First-principles data

At the DFT-r2SCAN level, germanium interstitial at the 90° Shockley partial in Si (space group Fd-3m) (Burgers vector 1/6⟨112⟩, line along ⟨110⟩, glide plane (111), core structure: glide set, with the single-period reconstruction, one defect per 15.4 Å of line) shows a distance from Ge to its nearest atom (at the core, charge 0) of 2.40 Å, a Löwdin charge of Ge (at the core, charge 0) of -0.07 e, a distance of its best site from the core's centre (charge 0) of 3.2 Å and an excess Voronoi volume of its best site in the clean core (charge 0) of 3.1 %.